Q: What does DFT (r2SCAN) give for tetragonal NiRhMo₂ (P4/mmm, no. 123)?
A: The formation energy is 0.0 eV/atom.

Task: estimate the SG4 result for tetragonal carbon diselenide (P4₂/mnm, no. 136) (started as P42/mnm) (remark: doubtful: it includes the strain energy of another functional's geometry).
Answer: formation energy 0.8 eV/atom

Q: What does DFT-PBEsol give for orthorhombic Bi₂GaZr₂Hf₄ (Amm2, no. 38)?
A: The formation energy is -0.4 eV/atom.

Q: What does hybrid DFT (HSE06) give for trigonal Zn₅Cd₃S₄Se₄ (P3m1, no. 156)?
A: The formation energy is -0.8 eV/atom.

Q: What does SOGGA give for orthorhombic Pt₃Ti₂ (Cmcm, no. 63)?
A: The formation energy is -0.9 eV/atom.

Q: What does DFT (LDA) give for Cs3RbSe2 (I-42d) (remark: doubtful: it includes the strain energy of another functional's geometry)?
A: The formation energy is -1.1 eV/atom.

Task: estimate the DFT-PBEsol result for trigonal InSc₄YN₆ (P3m1, no. 156).
Answer: formation energy -1.6 eV/atom

Task: estimate the RPA@r2SCAN result for rhombohedral AlZnNSe (R3m, no. 160).
Answer: formation energy -0.8 eV/atom

Task: estimate the DFT (LDA) result for tetragonal CuPd₂Hf (P4/mmm, no. 123).
Answer: formation energy -0.5 eV/atom

Task: estimate the DFT (LDA) result for hexagonal MoMn₂N (P6̄m2, no. 187) (remark: doubtful: it includes the strain energy of another functional's geometry).
Answer: formation energy -0.4 eV/atom

Q: What does TM give for orthorhombic Sn₃Au₁₂Sb (Fmm2, no. 42) (remark: doubtful: it includes the strain energy of another functional's geometry)?
A: The formation energy is -0.1 eV/atom.

Q: What does SG4 give for rhombohedral Mg₃BeS₂Te₂ (R3m, no. 160)?
A: The formation energy is -0.9 eV/atom.